DFT results

When MgAu2Ga (space group Fm-3m, cubic) is calculated with r2SCAN, the net magnetic moment is 0.0 μB per atom. We ran r2SCAN on RbLa2CuTe2S2 (space group Cmcm, orthorhombic) and found that its formation energy is -1.7 eV per atom.